First-principles data

We ran ωB97M-V/SMD//B3LYP-D4 on the reaction of Si(OH)<sub>3</sub>-F with aqueous H<sub>3</sub>O⁺ that breaks the Si-F bond by acid hydrolysis (4 additional explicit water molecules, 1 M etchant, associative mechanism) (remark: this method missed its lab check; probably too high, as the hydronium must stay beside the bond) and found that its Gibbs energy barrier at 25 °C (largest rise from the reactants or any minimum reached first) is 90.1 kJ/mol, its log10 of the Eyring rate per bond in s⁻¹ (25 °C, 1 mol/L of etchant) is -3.0 and its log10 of the second-order Eyring rate constant per bond in L mol⁻¹ s⁻¹ (25 °C, dilute limit) is -3.0.

We ran HSE06 ΔSCF on r²SCAN geometries on the nearest metal to an H on metal at an O vacancy holding one H (charge -1; with two electrons trapped on metals) in amorphous gallium-zinc oxide (1:1 Ga:Zn) (remark: not checked against measurements; a learned potential made the glass; without the cell's charged background, about 0.2 eV higher per unit of positive charge; some sites may ionize in a larger cell; some sites include a lasting rearrangement of the glass) and found that its core-level Ga 2p binding-energy shift (relative to its element's mean in the defect-free film, mean over 11 sites where that is Ga) is -0.11 eV, its core-level Ga 2p binding-energy shift (relative to its element's mean in the defect-free film, lowest of 11 sites where that is Ga) is -0.64 eV and its core-level Ga 2p binding-energy shift (relative to its element's mean in the defect-free film, highest of 11 sites where that is Ga) is 0.56 eV.

When the reaction Rh(cyclo[CCH2CH2CHCHCH2CH2CH])(acac)* → Rh(acac)* + cyclo[CCH2CH2CHCHCH2CH2CH]* on Rh(100) (acac: acetylacetonate) is calculated with optB88-vdW//rev-vdW-DF2 (remark: this method puts whole depositions too far uphill), the reaction energy (each species adsorbed separately) is 0.37 eV.

When a surface O atom (bonded to 3 Hf, and to Hf of the adsorbate; 1.4 Å below the adsorbate-free surface's top heavy atom) beside the adsorbed product of the step O-HfBr3* + H2O → O-HfBr2(OH)* + HBr (earlier: HfBr4 binds at O-H and loses Br as HBr) on hydroxyl-covered monoclinic HfO<sub>2</sub>(-111) with OH densities of 2.3 nm⁻² (terminal) and 2.3 nm⁻² (bridging) (surface concentration Γ = 0.76 nm⁻²) is calculated with HSE06 ΔSCF on r²SCAN+rVV10 geometries (remark: its lab check passed, but had no case like this; the product may have lower forms), the core-level O 1s binding energy (from the vacuum level of the adsorbate-free surface, calibrated to one measured line) is 535.10 eV and the core-level O 1s binding-energy shift (relative to the substrate's own line) is -0.10 eV.

When Bi<sub>Cd</sub> in ordered Mg<sub>0.75</sub>Cd<sub>0.25</sub>Te (#215) (ordered phase of the alloy) is calculated with hybrid DFT (HSE06), the zero phonon line (hole capture at charge 0) is 1.84 eV, the relaxation energy (hole capture at charge 0) is 0.85 eV, the mean phonon energy (hole capture at charge 0) is 13 meV, the lower bound on the Huang Rhys factor (hole capture at charge 0) is 65.8, the classical barrier to nonradiative capture (hole capture at charge 0) is 0.29 eV and the emission peak if radiative (hole capture at charge 0) is 0.99 eV.

When a surface C atom (bonded to 3 Si, and to Si of the adsorbate; 0.1 Å above the adsorbate-free surface's top heavy atom) beside reacted SiMe3Cl (split into C2H6ClSi (on C and Si) and CH3 (on Si)) on bare 4H-SiC(11-20) (coverage 0.93 per nm²) is calculated with r²SCAN+rVV10 (remark: other products may be lower), the shortest bond length C-Si is 1.84 Å, the longest bond length C-Si is 1.95 Å and the bond length C-Si (to the adsorbate) is 1.86 Å.

We ran HSE06//r²SCAN+rVV10 on the removal of one surface atom as GaCl3(g) on HCl-modified GaN(0001) (7.6 HCl adsorbed per nm², top Ga initially 75% OH-capped and 25% H<sub>2</sub>O-capped) (in-plane supercell area: 1.05 nm2) (remark: not checked against measurements; a rebuilt layer, which a real surface needn't reach; an upper bound; the polar slab has an unscreened field; the starting surface has a lower form) and found that its removal energy (at the easiest site found, with any ligands taken from the surface) is 2.50 eV.

When the reaction Zn(CH3)2(g) → ZnCH3* + CH3* (dissociative adsorption; ZnCH3 goes to the P atom and CH3 to the In atom) at two bonded surface atoms (bare In and bare P) on adsorbate-free InP(111)A in its (2×2) phase (1.80 nm² simulation cell) is calculated with HSE06-D3(BJ)//r²SCAN+rVV10 (remark: not checked against measurements), the adsorption energy before reaction (negative if bound) is -0.65 eV and the reaction energy (from the separated reactants to the product) is -2.04 eV.

We ran HISS on C on Si's site next to a vacancy of O in alpha-quartz SiO2 (P3221) (net spin 0 μB at charge 0 and 1 μB at charge -1, in a metastable form at charge -1) (remark: such values missed their lab check) and found that its vertical photoionization energy (electron release from charge -1) is 3.04 eV and its vertical emission energy if radiative (hole capture at charge -1) is 5.93 eV.

When Si<sub>2</sub>Cl<sub>6</sub> adsorbed on bare θ-TaN(0001), ending in Ta (non-dissociative adsorption, θ = 1.12 nm⁻²) is calculated with rev-vdW-DF2 (remark: the same calculation in r2SCAN+rVV10 missed its lab check; the surface is metastable, as it has a lower form; at best metastable, as a reacted form is lower in r2SCAN+rVV10), the adsorption energy (negative if bound) is -0.69 eV.

When diffusion of Mg within the plane of the Σ3 (111)/[1-10] symmetric tilt GB of FCC Cu is calculated with RPBE (remark: the same calculation in r2SCAN missed its lab check), the migration barrier of the pair of substitutional Mg and a vacancy on Cu sites (along [1-10]) is 0.64 eV and the migration barrier of the pair of substitutional Mg and a vacancy on Cu sites (along [11-2]) is 0.64 eV.

When Mn-doped Σ3 (111)[1-10] symmetric tilt grain boundary of fcc Ir (area per solute atom of 0.77 nm²) is calculated with DFT (r2SCAN) (remark: not checked against measurements), the free-surface segregation energy from a substitutional site in bulk Ir (negative if bound) (solute at its most stable site on either fracture surface) is -0.31 eV.

We ran r²SCAN+rVV10 on the etch step (*Si)(*SiH)SiF2 + F2(g) → (*Si)SiF3 + *SiHF (F2 breaking the Si-Si chain bond; once the site has reacted with 1 HF) on H/Si(110) at a coverage of one H on every top-layer Si atom (lateral cell size: 1.25 nm²) (remark: this method missed its lab check on barriers; a lower path may exist; for an etchant aimed at that atom, though a free one may go elsewhere; no saddle was found) and found that its activation barrier (from the start of the path) is 0.00 eV.

We ran RPBE on a single Au_ad on Mo(110) + 0.5 ML O (2×1 adlayer in 3-fold hollows) (no reaction with the surface) (remark: the same calculation in r2SCAN+rVV10 missed its lab check) and found that its binding energy against the free atom (positive if bound) is 2.22 eV.

We ran HSE06 on r²SCAN geometries on an In atom (bonded to 5 O at 2.07 to 2.34 Å) in amorphous indium gallium zinc oxide with an atomic ratio of In:Ga:Zn = 2:3:1 (quenched sample no. 8, free of defects) (remark: such values missed their lab check, which had only other elements; a learned potential made the glass) and found that its quadrupole coupling C_Q of ¹¹⁵In is 316 MHz.

We ran optB88-vdW//rev-vdW-DF2 on the Al(C<sub>2</sub>H<sub>5</sub>)<sub>3</sub> adsorbate on the Al termination of Al<sub>3</sub>Ti(110) with an existing CH<sub>3</sub> adlayer (7.1 CH<sub>3</sub> nm⁻²) (periodic surface cell of 1.4 square nanometres) (remark: the same calculation in rev-vdW-DF2 missed its lab check on clean surfaces; it may split as it lands; the layer has a lower arrangement that the search missed; the search may have missed a lower arrangement of the layer; the layer is metastable) and found that its adsorption energy (negative if bound) is -0.84 eV.